Compound; Space group; Functional; Share of O p in the states at the Fermi level [%]
AgPdO3; #65; DFT-PBEsol; 55